{"formula": "Fe12Si5", "sg": "No. 155", "xc": "PET-OMat-S (machine-learned potential)", "volume [Å³ per atom]": 11.4}
{"formula": "Pt4Pd5", "sg": "No. 139", "case": "2 GPa", "xc": "PET-MAD-S 1.6 (machine-learned potential)", "volume [Å³ per atom]": 15.1}
{"formula": "Zr5TaGe4", "sg": "No. 83", "case": "+1% (001) biaxial strain", "xc": "GAM", "volume [Å³ per atom]": 18.9}
{"formula": "CaNiCoC2", "sg": "I-4m2", "xc": "r2SCAN", "volume [Å³ per atom]": 11.5}
{"formula": "RhPd2Pt2", "sg": "No. 12", "xc": "PBEsol", "volume [Å³ per atom]": 14.5}
{"formula": "C2H8ClNOPb", "sg": "No. 2", "xc": "rVV10", "volume [Å³ per atom]": 12.5}
{"formula": "BaAgCuSb2", "sg": "No. 129", "xc": "PET-MAD-S 1.6 (machine-learned potential)", "volume [Å³ per atom]": 25.1}
{"formula": "Mn3Se4", "sg": "No. 227", "xc": "BEEF-vdW", "volume [Å³ per atom]": 22.3}
{"formula": "TiPtS2Se2", "sg": "No. 164", "xc": "r2SCAN+rVV10", "volume [Å³ per atom]": 20.8}
{"formula": "V5Au7", "sg": "No. 12", "xc": "PBEsol", "volume [Å³ per atom]": 15.3}
{"formula": "La2TbAg", "sg": "No. 123", "xc": "MACE-MPA-0 (machine-learned potential)", "volume [Å³ per atom]": 31.6}
{"formula": "NaAg3HfO4", "sg": "No. 215", "xc": "PBEsol", "volume [Å³ per atom]": 19.3}
{"formula": "CoNi7B4", "sg": "No. 38", "case": "uniaxially strained by +1% along [001]", "xc": "PBEsol", "volume [Å³ per atom]": 8.5}
{"formula": "B7N4P3", "sg": "I-4m2", "case": "+1% uniaxial strain along [100]", "xc": "GFN1-xTB (tight binding)", "volume [Å³ per atom]": 8.3}
{"formula": "Li2HgGeS3Se", "sg": "No. 8", "xc": "PET-OMAD-S (machine-learned potential)", "volume [Å³ per atom]": 21.6}
{"formula": "Cd5Hg2S7", "sg": "R3m", "xc": "Stillinger-Weber (force field)", "volume [Å³ per atom]": 24.9}